| Compound | Case | Theory | Remark | Fermi level above the monoclinic HfO2 VBM at which charge states +4 and +3 have equal formation energy [eV] | Fermi level above the monoclinic HfO2 VBM at which charge states +3 and +2 have equal formation energy [eV] |
|---|---|---|---|---|---|
| an O vacancy with added 2 H near the interface of monoclinic HfO2(001) on amorphous SiO2 | 0.5 Å into the monoclinic HfO2 from interface 2 | HISS | one site in one model; a metastable level in HSE06; the passivant doesn't stay bonded at the defect; a nearby site is lower; a lower state of another sort isn't counted; includes a wider rearrangement of the stack; the same calculation in HSE06 missed its lab check | 3.43 | 1.97 |